DFT results

initially bare cubic TaN(100), then modified (N replaced by 3 F: 2.6 per nm²), recoil ejection of F from the surface, topmost F, bonded to 1 surface Ta atom, initial velocity along the outward normal, 0.77 nm² supercell, T = 0 K by r2SCAN molecular dynamics (remark: not checked against measurements; the fragment may still share charge with the slab where its flight was stopped; r2SCAN probably overstates the slab's magnetism) => estimated kinetic energy remaining in the outward motion of F once free of the surface, given a recoil of 6.487 eV 0.20 eV